DFT results

## NaRh6Zn4Sn (space group I4/mmm)
DFT-r2SCAN results
volume: 14.2 Å³/atom